First-principles data

With MACE-MPA-0 (machine-learned potential), we obtain for cubic Ga₂Ge₂O₇ in Fd3̄m a volume of 9.9 Å³/atom.
Calculations on rhombohedral GeGa₂Te₄ in R3m (ε_biax = -0.8% in the (0001) plane) with rev-vdW-DF2 yield an energy relative to the unstrained cell of 1.035 meV/atom and a mean in-plane stress, positive in tension of -0.774 GPa.
With bond-order (force field), we obtain for trigonal Cd₃SeTe₂ in P3m1 (+1% [11̄00] uniaxial strain, lateral dimensions fixed) an energy relative to the unstrained cell of 0.659 meV/atom and a uniaxial stress, positive in tension of 0.665 GPa.
Calculations on CrAu4 in I4/m (+1% uniaxial strain along [100], other dimensions held) with GGA-PBE yield a net magnetic moment of 0.78 μB/atom.
Calculations on orthorhombic Ag₂Tl₂AsCl in Pmn2₁ ([001] axis strained uniaxially by +1%) with GGA-PBE yield a volume of 29.0 Å³/atom.
Calculations on orthorhombic AuAlF₄ in Cmmm with PBE+D3(BJ) (remark: doubtful) yield a hole mass (harmonic mean over directions) of 1.831 m_e.
Calculations on orthorhombic GeSi₃O₈ in Pmmm (ε_biax = +2.4% in the (001) plane) with GGA-PBEsol yield a lattice constant a of 2.799 Å, a lattice constant b of 6.148 Å, a lattice constant c of 5.992 Å, a density of 4.587 g/cm³, a mean distance to the nearest neighbour of 1.819 Å and a shortest distance from O to its first shell of neighbours of 1.788 Å.
Calculations on wurtzite aluminum arsenide in P6₃mc (sheared by +4.5% between the [0001] and [112̄0] axes) with GGA-PBEsol yield an energy relative to the unstrained cell of 4.482 meV/atom and a shear stress of 1.391 GPa.
With DFT-LDA, we obtain for orthorhombic Sc₆InN₇ in Immm (sheared by +4.5% between the [100] and [001] axes) an energy relative to the unstrained cell of 10.26 meV/atom and a shear stress of 6.579 GPa.
Calculations on orthorhombic CdZnSeS in Pmm2 (ε_biax = -1% in the (001) plane) with Stillinger-Weber (force field) yield an energy relative to the unstrained cell of 1.633 meV/atom and a mean in-plane stress, positive in tension of -1.103 GPa.
Calculations on cubic cesium thallium trichloride in Fm3̄m with HSE06@PBE yield a theoretical band gap of 1.64 eV. Measurements on CsTlCl3 (perovskite) find an optical gap of 2.5 eV (approximate).
Calculations on BeTe in Fm-3m with r²SCAN yield a volume of 19.3 Å³/atom.
Calculations on tetragonal La₂AuAgSb₄ in P4̄m2 with r²SCAN yield a formation energy of -0.87 eV/atom.
Calculations on HfSi4C5 in I-4 with GFN1-xTB (tight binding) yield a volume of 12.1 Å³/atom.
Calculations on a sheet of NbSSe (+1.5% uniaxial strain in its plane, at right angles to a shortest lattice vector) with GGA-PBEsol yield a density of states within about 0.2 eV of the Fermi level of 0.897 states/eV per atom, an energy relative to the unstrained cell of 1.736 meV/atom and a uniaxial stress, positive in tension of 1.309 N/m.
Calculations on monoclinic Al₄PAs₃ in Cm (constrained to the Ga₄PAs₃ lattice) with GFN1-xTB (tight binding) yield a lowest optical phonon at the zone centre (negative if imaginary) of 61.38 cm⁻¹.